Computed values

RPBE//r2SCAN+rVV10 predicts that the reaction O-SiH2(NEt2)* + H2O + H2O → O-SiH2(OH)* + HNEt2 + H2O (co-reactant's ligand exchange; following O-H* + SiH2(NEt2)2 → O-SiH2(NEt2)* + HNEt2; the grafted Si is bonded to one O of the surface) on hydroxylated (101) surface of α-cristobalite SiO$_2$, 4.9 OH nm⁻², all single silanols (1.63 nm² surface cell) (remark: not checked against measurements) has a co-adsorption energy of both molecules before reaction (negative if bound) of -0.58 eV, a reaction energy (from the separated reactants to the separated products) of -0.86 eV, a reaction energy (from the separated reactants to the separated products, at the best site found) of -0.90 eV, a reaction energy (from the separated reactants to the adsorbed products, before desorption) of -0.67 eV and a desorption energy of both gaseous products of -0.20 eV.
transition-state theory on RPBE//r2SCAN+rVV10 predicts that the reaction SiH2Cl* → SiH2* + Cl* (decomposition of an adsorbed fragment; the group's Cl moves to a surface Si atom that is three or more bonds from its site, and its Si atom bonds to a surface Si atom that is two bonds from its site) at the two atoms of one dimer (Si-SiH2Cl and Si-Cl) on otherwise clean Si(001)-2×1, strained by +3.0% in its plane (2.51 nm² cell) (remark: r2SCAN+rVV10 missed its lab check on barriers; a bare dimer is flat rather than buckled in some state; on this stretched face a flat dimer may be lower; the path was followed in a higher electronic state) has a log10 of the rate constant of crossing the barrier in s⁻¹ (from an intermediate, 400 °C) of 5.1, a log10 of the rate constant of crossing the barrier in s⁻¹ (from an intermediate, 600 °C) of 6.7, a log10 of the rate constant of crossing the barrier in s⁻¹ (from an intermediate, 800 °C) of 7.7 and a log10 of the rate constant of crossing the barrier in s⁻¹ (from an intermediate, 1000 °C) of 8.4.
HSE06 (partly with r2SCAN force constants) + T-matrix and Boltzmann transport predicts that Sc$_{In}$ in bixbyite indium sesquioxide (In position of site symmetry C2, charge state 0) (remark: the same calculation in r2SCAN missed its lab check) has a lattice thermal conductivity at 300 K (1e17 defects/cm³) of 12.8 W/(m K), a lattice thermal conductivity at 300 K (1e18 defects/cm³) of 12.8 W/(m K), a lattice thermal conductivity at 300 K (1e19 defects/cm³) of 12.7 W/(m K), a lattice thermal conductivity at 300 K (1e20 defects/cm³) of 12.4 W/(m K) and a lattice thermal conductivity at 300 K (1e21 defects/cm³) of 10.5 W/(m K).
ωB97M-V//r2SCAN+rVV10 predicts that a neutral C atom on Si's site in clean Si(001)-2×1, with its top layer of Sb (2.36 nm² cell) (remark: r2SCAN+rVV10 missed its lab check; includes a rearrangement of the surface) has a segregation energy from the ninth atomic layer to the second atomic layer (negative if favourable) of 0.10 eV.
PBE0-D3(BJ)/SMD//B3LYP-D4 predicts that neutral aqueous hydrolysis of Si(NH$_2$)$_3$–NHBH$_2$ (a cluster mimicking SiBN) at the Si–N bond (in neat water with 3 additional explicit waters, associative route) (remark: this method missed its lab check) has a Gibbs energy of the reactant complex relative to the separated reactants (25 °C) of 5.3 kJ/mol, a Gibbs energy of the first transition state relative to the separated reactants (Si-O forms, 25 °C) of 71.6 kJ/mol, a Gibbs energy of the first intermediate relative to the separated reactants (adduct, 25 °C) of -14.9 kJ/mol, a Gibbs energy of the second transition state relative to the separated reactants (Si-O forms and H transfer, 25 °C) of 68.4 kJ/mol, a Gibbs energy of the second intermediate relative to the separated reactants (adduct, 25 °C) of -11.1 kJ/mol and a Gibbs energy of the third transition state relative to the separated reactants (Si-N breaks and H transfer, 25 °C) of 64.1 kJ/mol.
LAK on r2SCAN geometries predicts that an O atom (bonded to 2 In and 2 Zn at 2.04 to 2.29 Å) in amorphous oxide with a metal composition of In:Ga:Zn = 5:1:6 (sample 3, generated by quenching, no defect introduced) (remark: such values missed their lab check; a learned potential made the glass) has a quadrupole coupling C_Q of ¹⁷O of 3.60 MHz.
optB88-vdW//r2SCAN+rVV10 gives the reaction N-H* + Ru(EtCp)(NC4H4) → N-Ru(NC4H4)* + EtCpH (Ru(EtCp)(NC4H4) = (ethylcyclopentadienyl)(pyrrolyl)ruthenium) on AlN(0001) with three NH$_2$ and one NH$_3$ per four surface Al atoms (1.00 nm² supercell) (remark: r2SCAN+rVV10 missed its lab check on barriers; a higher saddle may lie on the way; a lower path may exist; crowded by its periodic images; the polar slab has an unscreened field) an activation barrier (from the adsorbed state) of 2.46 eV and a transition-state energy (relative to the separated reactants) of 1.50 eV.
r²SCAN gives the (1 1 10)[1$\bar{1}$0] symmetric tilt GB in C11b-structure MoSi$_2$ a shortest Mo-Mo distance of 3.08 Å, a shortest Mo-Si distance of 2.33 Å and a shortest Si-Si distance of 2.42 Å.